DFT results

Formula & Space group & System & Functional & Remark & Result \\
\hline
Sc9HfZr2 & Immm & - & MACE-MPA-0 (machine-learned potential) & - & compression modulus 55 GPa \\
InAlBSb3 & P3m1 & - & MACE-MPA-0 (machine-learned potential) & - & mean atomic volume 27.9 Å³/atom \\
InAlSn2 & P4/mmm & - & r²SCAN & - & heat of formation 0.20 eV/atom \\
Mg3ZnO4 & R-3m & ε_[0001] = -0.5%, uniaxial & GGA-PBEsol & - & E_strain 0.291 meV/atom; uniaxial stress (tension positive) -1.515 GPa \\
SnBr2I2 & C2/c & - & HSE06+D3(BJ) & - & compression modulus 9 GPa \\
FePb3SeTe3 & R3m & - & SevenNet-l3i5 (machine-learned potential) & not the ground state & shear modulus (VRH average) 22.34 GPa; modulus of elasticity (Hill average) 55.55 GPa; elastic tensor component C11 60.72 GPa; elastic tensor component C12 12.39 GPa; elastic tensor component C13 30.44 GPa; elastic tensor component C33 61.15 GPa \\
WAl & Cmcm & - & r²SCAN & - & lowest optical phonon frequency at Γ (imaginary shown as negative) -50.00 cm^-1 \\
BaMgAg2In2 & P-3m1 & - & r²SCAN & - & bulk resistivity at room temperature 22.1 μΩ-cm \\
La2Pt2Hg & Immm & - & HSE & - & lowest optical phonon frequency at Γ (imaginary shown as negative) 57.42 cm^-1 \\
TaAlN & P4/nmm & - & TPSS & - & heat of formation -0.59 eV/atom \\
AuPt2Zn & I-4m2 & - & GGA-PBEsol & - & Debye temperature from elastic constants 211.1 K \\
AuPt & P-6m2 & - & r²SCAN & without LO-TO splitting & highest phonon wavenumber at q = 0 (without LO–TO splitting) 124 cm^-1 \\
Ti2WSi6 & C222 & - & HSE & - & computed E_gap 0.00 eV \\
TiMoNi & I4mm & - & r²SCAN & - & crystallographic density Dx 8.042 g/cc; mean nearest-neighbour distance 2.630 angstrom; unit cell dimension a 2.645 angstrom; unit-cell edge length c 11.96 angstrom; average distance from the Mo site to its 14 nearest neighbors 2.884 angstrom \\
SrCuSn2Si & I4mm & - & HSE12s & - & computed E_gap 0.00 eV \\
Zn2Si & Fm-3m & (001) in-plane biaxial strain of -1% & OFR2 & - & N(E) within ~0.2 eV of EF 0.208 states/eV per atom; mean Fermi velocity ⟨vF⟩ 9.908 10⁵ m/s; E_strain 0.815 meV/atom; mean biaxial stress (tension positive) -0.585 GPa \\
BaCa4Mg & P4/mmm & - & GGA-PBEsol & - & N(E) within ~0.4 eV of EF 1.244 states/eV per atom \\
Rb2PtO2 & Immm & - & SevenNet-l3i5 (machine-learned potential) & - & heat of formation -0.98 eV/atom \\
Ba2LaNbO6 & R-3 & - & HSE & - & computed E_gap 4.72 eV \\
SrLi2GeS2Se2 & C2 & (001) in-plane biaxial strain of +2% & GGA-PBEsol & - & lowest optical phonon frequency at Γ (imaginary shown as negative) 80.72 cm^-1; one-third of the trace of the high-frequency dielectric tensor 5.619; mean long-wavelength refractive index 2.370 \\
SrAs2Se3S & P1 & - & r²SCAN & - & ε(0) 16.6 \\
Ca2CdI2Br4 & C2/m & - & HSE06+D3(BJ) & - & compression modulus 18 GPa \\
La3Zn2Ga & P4/mmm & - & SCAN+rVV10 & - & N(E) within ~0.4 eV of EF 0.873 states/eV per atom \\
AgCu2SbO4 & I-42m & - & SevenNet-l3i5 (machine-learned potential) & doubtful: it relaxed to a cell whose proportions differ from the given one's by over 8%; without LO-TO splitting & highest phonon wavenumber at q = 0 (without LO–TO splitting) 521 cm^-1 \\